First-principles data

Within hybrid DFT (HSE06), Sn(Zr) in m-O2Zr (net magnetization 1 μB (q = +1), 0 μB (q = 0)) (remark: the host also self-traps holes; such energies were too low in their lab check) is found to have a vertical hole photoionization energy of the defect in charge state +1 of 1.51 eV. The O(N)–H(i) complex in beta-N4Si3 (on N bonded to 3 Si at 1.73 Å on average, magnetization 0 μB per cell at charge +2 and 1 μB per cell at charge +1) was studied in DFT (r2SCAN) (remark: one charge is never the lowest (negative U); the pair isn't bound at some charges; such energies were too low in their lab check), where its vertical photoionization energy for electron emission from charge state +1 equals 3.60 eV and its vertical emission energy for radiative hole capture at charge state +1 equals 1.39 eV. Fe(i) in monoclinic HfO2 (net magnetization 2 μB (q = 0), 1 μB (q = -1)) was studied in hybrid DFT (HSE06) (remark: such energies were too low in their lab check), where its vertical photoionization energy for electron emission from charge state -1 equals 1.39 eV. Within hybrid DFT (HSE06), the Al(Ga)–V(Ga) complex in GaInO4Zn (P2/m) (ordered-cation model, N↑ − N↓ equivalent to 1 μB at q = -2 and 0 μB at q = -3, q = -3 not in its lowest-energy configuration but a metastable one) (remark: such energies were too low in their lab check) is found to have a vertical photoionization energy for electron emission from charge state -3 of 2.17 eV and a vertical emission energy for radiative hole capture at charge state -3 of 0.84 eV. Au(Ti) in rutile O2Ti (net magnetization 0 μB (q = -1), 1 μB (q = -2)) was studied in DFT (r2SCAN) (remark: depends on the cell's size; a lower state was found; such energies were too low in their lab check), where its vertical photoionization energy for electron emission from charge state -2 equals 1.47 eV. The Mg(Ga)–V(Ga) complex in monoclinic Ga2O3 (at Ga sites with 4 O neighbors (average 1.84 Å) and 4 O neighbors (average 1.84 Å), spin moment 2 μB in the +2 charge state and 1 μB in the +1 charge state) was studied in HISS (remark: the same atoms are lower as another defect; the host also self-traps holes; such values missed their lab check), where its vertical hole photoionization energy of the defect in charge state +2 equals 2.78 eV. A vacancy of O next to a vacancy of O in alpha-Al2O3 (R-3c) (net spin 0 μB at charge 0 and 1 μB at charge -1) was studied in hybrid DFT (HSE06) (remark: such energies were too low in their lab check), where its vertical photoionization energy for electron emission from charge state -1 equals 2.30 eV and its vertical emission energy for radiative hole capture at charge state -1 equals 5.82 eV. Within HISS, B on Be's site in wurtzite BeO (P63mc) (net spin 1 μB at charge -2 and 0 μB at charge -3, in a metastable form at charge -2) (remark: one charge is never the lowest (negative U); such values missed their lab check) is found to have a vertical photoionization energy for electron emission from charge state -3 of 4.78 eV and a vertical emission energy for radiative hole capture at charge state -3 of 6.07 eV. Sb(Ga) in CuAu-I ordered As2GaIn (net magnetization 0 μB (q = +2), 1 μB (q = +1)) was studied in DFT (r2SCAN) (remark: such energies were too low in their lab check), where its vertical photoionization energy for electron emission from charge state +1 equals 0.23 eV and its vertical emission energy for radiative hole capture at charge state +1 equals 0.07 eV. The Zn(Al)–H(i) complex in wurtzite AlN (P6_3mc) (M_tot = 0 μ_B at q = 0, M_tot = 1 μ_B at q = -1, metastable state at q = 0) was studied in hybrid DFT (HSE06) (remark: one charge is never the lowest (negative U); such energies were too low in their lab check), where its vertical photoionization energy for electron emission from charge state -1 equals 4.57 eV and its vertical emission energy for radiative hole capture at charge state -1 equals 1.02 eV. C(O) in A-type La2O3 (M_tot = 1 μ_B at q = +5, M_tot = 0 μ_B at q = +4, metastable state at q = +5) was studied in HISS (remark: it has rearranged away from the named sites; one charge is never the lowest (negative U); an unsure charge correction; the host also self-traps holes; such values missed their lab check), where its vertical hole photoionization energy of the defect in charge state +5 equals 2.82 eV. Co(In) in bixbyite In2O3 (Ia-3) (In site with 6 O ligands, mean bond length 2.18 Å, net spin moment 3 μB when the charge is +1 and 4 μB when it is 0, metastable geometry at charge +1) was studied in DFT (r2SCAN) (remark: a lower electronic state was found; the spin is unsure; the host also self-traps holes; such energies were too low in their lab check), where its vertical hole photoionization energy of the defect in charge state +1 equals 1.56 eV.